Computed values

Zr2PdAu3Al2 (space group P3m1, trigonal) was studied in DFT (r2SCAN), where its density equals 10.70 g/cm³, its mean distance to the nearest neighbour equals 2.691 Å, its lattice constant a equals 4.405 Å, its lattice constant c equals 8.621 Å and its mean distance from the Au site to its 11 nearest neighbours equals 2.852 Å.